(10-10) surface of β-phase Si3N4, originally clean, then O-substituted (2 N replaced by 3 O, 3.0 per nm²), recoil ejection of SiO from the surface, Si at z_top − 1.04 Å (z_top = highest atom), SiO kicked as one unit along the outward normal with its shared ligands, bonded to the surface via 1 Si-N, 2 Si-O and 1 O-Si, A = 1.32 nm², T = 0 K, 20.83 eV recoil, single trajectory by r²SCAN molecular dynamics -> normal kinetic energy of SiO at 83.52 fs 1.07 eV, normal kinetic energy of SiO at 108.26 fs 0.70 eV